r²SCAN run on bixbyite scandium sesquioxide finished: density = 3.85 g/cm³, energy above competing phases = -898 meV/atom, cohesive energy = 7.17 eV/atom [observed: density 3.864 g/cm³ (powder, given as specific gravity), cohesive energy 7.07 eV per atom (heats of formation)]
r²SCAN run on W4TiC5 (Amm2, No. 38) finished: density = 13.37 g/cm³, energy above competing phases = 222 meV/atom, cohesive energy = 7.60 eV/atom, states at Fermi level = 0.40 per eV per atom
PBEsol run on Re4VB3 (I4/mcm, No. 140) finished: density = 15.97 g/cm³, energy above competing phases = 131 meV/atom, states at Fermi level = 0.58 per eV per atom
r²SCAN+U+rVV10 run on Tl23Cu8TcBr48 (P-1) finished: density = 6.47 g/cm³, energy above competing phases = 22 meV/atom, states at Fermi level = 0.06 per eV per atom
PBEsol run on Ir3PtP2 (I41md) finished: density = 16.13 g/cm³, energy above competing phases = 11 meV/atom, states at Fermi level = 0.19 per eV per atom
r²SCAN run on Mo3Ga2B4 (Immm) finished: density = 8.18 g/cm³, energy above competing phases = 83 meV/atom, cohesive energy = 5.57 eV/atom, states at Fermi level = 0.29 per eV per atom
r²SCAN+rVV10 run on chalcopyrite lithium gallium diselenide finished: density = 4.24 g/cm³, energy above competing phases = -75 meV/atom, cohesive energy = 3.56 eV/atom [observed: LiGaSe2 (Pna21): density 4.24 g/cm³ (single crystal, calculated from X-ray cell)]
r²SCAN run on Ru3Mg (P-3m1, No. 164) finished: density = 9.34 g/cm³, cohesive energy = 5.06 eV/atom, states at Fermi level = 0.675 per eV per atom
r²SCAN run on Ti3B8O6N8 (P3, No. 143) finished: density = 2.77 g/cm³, energy above competing phases = 70 meV/atom, cohesive energy = 6.75 eV/atom
r²SCAN run on Ni2Si3 (P63/mmc) finished: density = 5.22 g/cm³, energy above competing phases = 14 meV/atom, cohesive energy = 5.04 eV/atom, states at Fermi level = 0.27 per eV per atom
r²SCAN run on MgY2GeO6 (Pmc2_1, No. 26) finished: density = 4.92 g/cm³, energy above competing phases = 58 meV/atom, cohesive energy = 6.17 eV/atom
r²SCAN+rVV10 run on Bi8Ge6O23 (P1) finished: density = 7.25 g/cm³, energy above competing phases = 31 meV/atom, cohesive energy = 4.58 eV/atom